Simulation summary

Q: What does r2SCAN give for KAlBr4 (potassium tetrabromoaluminate) in Pnna?
A: The volume is 34 Å³/atom.

Task: estimate the r2SCAN result for LiDySiO4 in Pnma (remark: 4f moments left out).
Answer: net moment 0.0 μB/atom

Q: What does r2SCAN give for Ca2PdH5 in I4mm?
A: The energy of formation is -0.6 eV/atom.

Q: What does PBEsol, at 300 K with vibrations give for NaHgBi in F-43m?
A: The volume at 300 K with vibrations by PBEsol is 29.06 Å³ per atom.